r2SCAN gives KTiTaO5 (Pnma) a principal EFG component Vzz at the K site of -1.35 ×10²¹ V/m², a K quadrupolar asymmetry parameter ηQ of 0.69, a K quadrupolar coupling constant CQ (absolute value) of 1.97 MHz, a highest nuclear quadrupole resonance frequency of potassium of 1.06 MHz, a principal EFG component Vzz at the Ti site of 0.94 ×10²¹ V/m² and a Ti quadrupolar asymmetry parameter ηQ of 0.98.

r²SCAN+rVV10 predicts that CdHg2S3 (No. 9) has a stiffness coefficient c46 of -6.8 GPa.

r2SCAN gives SnCuSm (No. 186) an imaginary part of the interband dielectric function at 0.5 eV of 0.97, an imaginary part of the interband dielectric function at 0.75 eV of 10, an imaginary part of the interband dielectric function at 1 eV of 21, an imaginary part of the interband dielectric function at 1.25 eV of 19, an imaginary part of the interband dielectric function at 1.5 eV of 18 and an imaginary part of the interband dielectric function at 2 eV of 30.

r2SCAN predicts that Ni3ScSi2 (No. 191) has an imaginary part of the interband dielectric function at 3 eV of 12 and an imaginary part of the interband dielectric function at 5 eV of 7.8.

r2SCAN gives Co2HfY2 (No. 71) an Y 4d orbital occupancy per atom of 2.1, a mean energy of the filled yttrium 4d states measured from the Fermi level of -1.80 eV, a Hf 5d orbital occupancy per atom of 3.1, a mean energy of the filled hafnium 5d states measured from the Fermi level of -1.66 eV, a Co 3d orbital occupancy per atom of 7.9 and a mean energy of the filled cobalt 3d states measured from the Fermi level of -1.78 eV.

r2SCAN predicts that Pt2AuAl2 (P4/mbm) has a nearest-neighbour Pt–Al distance of 2.55 Å and a dNN(Au–Au) of 2.82 Å.

r2SCAN gives AgPtLa2 (No. 11) a λ at the reflectance dip of 400 nm and a reflectivity at the dip of 34 %.

r²SCAN+U+rVV10 predicts that MnHgRb2Br6 (No. 12) has a Br 4p orbital occupancy per atom of 5.6 and a DOS-weighted average of E − E_VBM over occupied Br 4p states of -2.00 eV.

r2SCAN gives SnAl2MgSr (No. 44) a mean net atomic charge of Sr from Bader analysis of 1.37 e, a mean net atomic charge of Mg from Bader analysis of 1.45 e, a mean net atomic charge of Al from Bader analysis of -0.37 e and a mean net atomic charge of Sn from Bader analysis of -2.09 e.

r2SCAN gives TiHf3Sb2As2 (No. 156) a real part of the dielectric function at 633 nm of 5.2 and an imaginary part of the dielectric function at 633 nm of 17.

r²SCAN+rVV10 predicts that Al2Sr3As4 (No. 15) has a stiffness coefficient c46 of 2.2 GPa.

r2SCAN predicts that tin-119 Mössbauer spectra of SnPt2SrSb (No. 129) has a δIS (Sn, rel. to CaSnO3 or SnO2) of 1.66 mm/s, a ΔEQ(Sn) of 0.76 mm/s, a principal EFG component Vzz at the Sn site of -9.21 ×10²¹ V/m² and a Sn quadrupolar asymmetry parameter ηQ of 0.00.

r2SCAN gives Al4PdIrCa2 (No. 38) a stiffness coefficient c11 of 121 GPa, a stiffness coefficient c12 of 64.9 GPa, a stiffness coefficient c13 of 28.3 GPa, a stiffness coefficient c22 of 154 GPa, a stiffness coefficient c23 of 26.3 GPa and a stiffness coefficient c33 of 76.6 GPa.

r²SCAN + SOC predicts that TaLa2ON3 (No. 71) has a valence-band spin splitting of 0.00 meV, a valence-band spin-splitting coefficient α of 0.00 eV Å, a conduction-band spin splitting of 0.00 meV and a coefficient α of the linear-in-k spin splitting in the conduction band of 0.00 eV Å.

r2SCAN gives Zr5Mn7 (P-1) a dNN(Mn–Mn) of 2.51 Å, a nearest-neighbour Zr–Mn distance of 2.71 Å and a dNN(Zr–Zr) of 3.07 Å.

r2SCAN predicts that HoTbNa2S4 (No. 10) has a nearest-neighbour Ho–S distance of 2.73 Å, a nearest-neighbour Tb–S distance of 2.75 Å and a nearest-neighbour Na–S distance of 2.90 Å.

r²SCAN+rVV10 gives Sr8AuN4 (R-3m) an E_f of -0.7 eV atom⁻¹.

r2SCAN predicts that SnMnSc2C (No. 123) has a mean net atomic charge of Sc from Bader analysis of 1.58 e, a mean net atomic charge of Mn from Bader analysis of 0.61 e, a mean net atomic charge of Sn from Bader analysis of -1.67 e and a mean net atomic charge of C from Bader analysis of -2.10 e.

r2SCAN predicts that X1-erbium oxyorthosilicate has an electron effective mass m* of 0.60 m_0.

r2SCAN predicts that Al5P3Se3 (Pmm2) has an electron effective mass for density of states calculations of 0.41 m_0, a Nc at 300 K of 6.6e+18 per cm³, an energy distance from the lowest conduction band to the next of 0.17 eV, a hole effective mass mh* of 0.95 m_0, a m*_DOS,h of 2.2 m_0 and a Nv at 300 K of 8.4e+19 per cm³.

HSE06 predicts that platinum sesquisulfide (No. 166) has a theoretical bandgap of 0.0 eV.

r2SCAN gives RbY2CuS4 (Cmcm) a principal EFG component Vzz at the Cu site of -2.83 ×10²¹ V/m², a Cu quadrupolar asymmetry parameter ηQ of 0.68, a Cu quadrupolar coupling constant CQ (absolute value) of 15.1 MHz and a highest nuclear quadrupole resonance frequency of copper of 8.09 MHz.

GW (G₀W₀@r²SCAN) gives alpha-Ga4GeO8 (No. 12) a theoretical direct gap Eg^dir of 5.02 eV, a Z(VBM) of 0.78, a quasiparticle residue at the bottom of the conduction band of 0.84, a theoretical band gap including spin-orbit coupling of 4.99 eV and a theoretical lowest direct bandgap including spin-orbit interaction of 5.02 eV.

r²SCAN shifted to the HSE06 gap predicts that sodium cadmium sulfate (No. 15) has a n(0) of 1.60, an electronic contribution to the dielectric constant of 2.56, an index of refraction at 589 nm of 1.61, a long-wavelength refractive-index anisotropy of 0.019, a Δn at 589 nm of 0.020 and an Abbe number (νd) of 75.